Cd2SnSiAs4 (I-4) | r²SCAN+rVV10 | As c-axis RMS displacement at 298 K 0.108 angstrom | rms vibrational amplitude of arsenic in a direction perpendicular to c at 298 K 0.102 angstrom
Ba2Gd2O13Si4 (#15) | r²SCAN | rms displacement of Si along the a axis at 298 K 0.070 angstrom | r.m.s. amplitude of vibration of silicon parallel to the b axis at 298 K 0.066 angstrom | Si c-axis RMS displacement at 298 K 0.067 angstrom | rms displacement of O along the a axis at 298 K 0.095 angstrom | r.m.s. amplitude of vibration of oxygen parallel to the b axis at 298 K 0.086 angstrom | O c-axis RMS displacement at 298 K 0.085 angstrom
Cu3STaTe3 (#160) | r²SCAN+rVV10 | S c-axis RMS displacement at 298 K 0.095 angstrom | rms vibrational amplitude of sulfur in a direction perpendicular to c at 298 K 0.103 angstrom
BaLaAgSe2S (Cmcm) | r²SCAN+rVV10 | rms displacement of S along the a axis at 298 K 0.092 angstrom | r.m.s. amplitude of vibration of sulfur parallel to the b axis at 298 K 0.103 angstrom | S c-axis RMS displacement at 298 K 0.089 angstrom
BaO8SnV2 (#147) | r²SCAN | Ba c-axis RMS displacement at 298 K 0.091 angstrom | rms vibrational amplitude of barium in a direction perpendicular to c at 298 K 0.165 angstrom | Sn c-axis RMS displacement at 298 K 0.092 angstrom | rms vibrational amplitude of tin in a direction perpendicular to c at 298 K 0.086 angstrom | V c-axis RMS displacement at 298 K 0.089 angstrom | rms vibrational amplitude of vanadium in a direction perpendicular to c at 298 K 0.092 angstrom
KN7P4 (#62) | r²SCAN | rms displacement of K along the a axis at 298 K 0.130 angstrom | r.m.s. amplitude of vibration of potassium parallel to the b axis at 298 K 0.116 angstrom | K c-axis RMS displacement at 298 K 0.123 angstrom | rms displacement of P along the a axis at 298 K 0.056 angstrom | r.m.s. amplitude of vibration of phosphorus parallel to the b axis at 298 K 0.055 angstrom | P c-axis RMS displacement at 298 K 0.053 angstrom
gadolinium orthoferrite perovskite | r²SCAN+U | rms displacement of O along the a axis at 298 K 0.075 angstrom | r.m.s. amplitude of vibration of oxygen parallel to the b axis at 298 K 0.078 angstrom | O c-axis RMS displacement at 298 K 0.076 angstrom
MgZn2P2 (P-3m1) | r²SCAN | Mg c-axis RMS displacement at 298 K 0.113 angstrom | rms vibrational amplitude of magnesium in a direction perpendicular to c at 298 K 0.122 angstrom | Zn c-axis RMS displacement at 298 K 0.114 angstrom | rms vibrational amplitude of zinc in a direction perpendicular to c at 298 K 0.097 angstrom | P c-axis RMS displacement at 298 K 0.091 angstrom | rms vibrational amplitude of phosphorus in a direction perpendicular to c at 298 K 0.087 angstrom